DFT results

r2SCAN+U, for one domain at 0 K gives rhombohedral Zn3MnFe8O16 [R3m] a magnitude of the longitudinal piezoelectric coefficient d_33 along c of 0.4 pC/N.
r2SCAN+rVV10, for one domain at 0 K gives zinc-blende MgS a magnitude of the longitudinal piezoelectric coefficient d_33 along c of 0.0 pC/N.
r2SCAN+U, for one domain at 0 K predicts that monoclinic CaLaFeMoO6 [P2_1] has a magnitude of the longitudinal piezoelectric coefficient d_33 along c of 0.0 pC/N.
r2SCAN, for one domain at 0 K gives hexagonal CaZnOSe [P6_3mc] a magnitude of the longitudinal piezoelectric coefficient d_33 along c of 7.8 pC/N.
r2SCAN+U, for one domain at 0 K predicts that tetragonal LiNiCoF6 [P4_2nm] has a magnitude of the longitudinal piezoelectric coefficient d_33 along c of 0.8 pC/N.
PBEsol, for one domain at 0 K gives rhombohedral AgGaSiO4 [R3c] a magnitude of the longitudinal piezoelectric coefficient d_33 along c of 6.1 pC/N.
r2SCAN+rVV10, for one domain at 0 K predicts that tetragonal AgMg2GaTe4 [I-42m] has a magnitude of the longitudinal piezoelectric coefficient d_33 along c of 0.0 pC/N.
PBEsol, for one domain at 0 K predicts that Cu3PS4 [Pmn21] has a magnitude of the longitudinal piezoelectric coefficient d_33 along c of 1.6 pC/N.
r2SCAN+rVV10, for one domain at 0 K gives tetragonal Al2SeS2 [I4_1md] a magnitude of the longitudinal piezoelectric coefficient d_33 along c of 2.7 pC/N.
r2SCAN, for one domain at 0 K gives wurtzite-stannite Cu2ZnGeS4 a magnitude of the longitudinal piezoelectric coefficient d_33 along c of 1.4 pC/N.
PBEsol, for one domain at 0 K gives zinc-blende AlAs [F-43m] a magnitude of the longitudinal piezoelectric coefficient d_33 along c of 0.0 pC/N.
r2SCAN+rVV10, for one domain at 0 K gives tetragonal Zn3MnS4 [I-42m] a magnitude of the longitudinal piezoelectric coefficient d_33 along c of 0.0 pC/N.